{"formula": "amorphous oxide of tin and zinc, metal atomic ratio 2:1", "xc": "DFT-HSE06", "remark": "a learned potential made the glass; not checked against measurements", "Sn contribution to the conduction band minimum [%]": 35, "Zn contribution to the conduction band minimum [%]": 11, "O contribution to the conduction band minimum [%]": 54}
{"formula": "amorphous Sn-Zn oxide (Sn:Zn = 1:1)", "xc": "DFT-HSE06", "remark": "a learned potential made the glass; not checked against measurements", "Sn contribution to the conduction band minimum [%]": 29, "Zn contribution to the conduction band minimum [%]": 19, "O contribution to the conduction band minimum [%]": 53}